Calculated properties

Compound  Symmetry  Case  Theory  Remark  Initial-state Si 2p binding-energy shift from the perfect crystal (mean over 2 atoms 2.0 Å from the defect's centre) [eV]  Initial-state Si 2p binding-energy shift from the perfect crystal (one atom 2.1 Å from the defect's centre) [eV]  Initial-state Si 2p binding-energy shift from the perfect crystal (one atom 2.4 Å from the defect's centre) [eV]  Initial-state Si 2p binding-energy shift from the perfect crystal (one atom 2.5 Å from the defect's centre) [eV]  Initial-state Si 2p binding-energy shift from the perfect crystal (one atom 4.2 Å from the defect's centre) [eV]
4H-carborundum  P63mc  pair made of a boron dopant on a carbon site and oxygen at an interstitial site, 4H structure, charge state -1, at the carbon site coordinated by 4 silicon atoms at 1.89 Å  r²SCAN  such values missed their lab check; the frozen core may make Si's shifts 10 to 20% too large  -1.32  -0.45  -1.20  -0.09  -0.51